DFT results

With r2SCAN+rVV10, we obtain for the 180° ferroelectric domain wall parallel to (100) in the polar orthorhombic (Pca2_1) phase of Hf₀.₅Zr₀.₅O₂ (with the tetragonal pattern kept and the polar layers in register, cations ordered in planes that alternate along c, at -1% biaxial strain across the polar axis) (remark: not checked against measurements) a cross-wall polarization change (O staying in its cation tetrahedron) of 114.2 μC cm⁻² and an expansion normal to the domain wall of 1 pm.